{"formula": "hexagonal HfZr2B6", "sg": "P6/mmm", "xc": "HSE", "computed energy band gap [eV]": 0.0}
{"formula": "tetragonal Sc3Cu2Zn", "sg": "P4/mmm", "xc": "GGA-PBEsol", "average DOS within approximately ±0.2 eV of the Fermi level [states/eV per atom]": 0.748}
{"formula": "MnPt2Ga", "sg": "Fm-3m", "xc": "OFR2", "volume per atom [Å³/atom]": 14}
{"formula": "TaNbPd10", "sg": "C2/m", "xc": "HSE", "volume per atom [Å³/atom]": 15}